Simulation summary

At the r²SCAN ΔSCF on r²SCAN+rVV10 geometries level, a surface Mo atom (bonded to H and 10 Mo, and to Ta of the adsorbate; 0.1 Å above the adsorbate-free surface's top heavy atom) beside intact adsorbed Ta(NMe2)5 on adsorbate-free Mo (110) facet (adsorbed at an areal density of 0.89/nm²) (remark: its lab check passed, but had no case like this; partly dissociated, with a bond stretched by over 18%; at best metastable, as a reacted form is lower) shows an EB(Mo 3d5/2) (EF = 0, calibrated to one experimental line) of 227.74 eV, a Mo 3d5/2 relative binding energy (substrate line set to zero) of -0.16 eV, an initial-state contribution to the Mo 3d5/2 core-level shift relative to the substrate peak of -0.07 eV and a Mo 3d5/2 core-level shift from the substrate line (final-state part only) of -0.09 eV.
According to HSE06 ΔSCF on r²SCAN+rVV10 geometries, a Mo atom (in C8H18MoN2; bonded to 2 N, and to 2 O of the surface) of the adsorbed product of the step O-H* + O-Mo(NtBu)2(NMe2)* → (O)2Mo(NtBu)2* + HNMe2 (earlier: Mo(NtBu)2(NMe2)2 binds at O-H and loses NMe2 as HNMe2) on amorphous SiO₂ bearing 4.1 OH groups per square nanometer (adsorbed at an areal density of 0.69/nm²) (remark: its lab check passed, but had no case like this; one small patch, and a learned potential made the glass; the surface is metastable, as it has a lower form; its calibration, in a metal, may not carry over; the product may have lower forms; less sure for a transition metal in a compound) has a Mo 3d5/2 core ionization energy (relative to the vacuum level of the surface with no adsorbate, calibrated using one experimental peak) of 237.40 eV.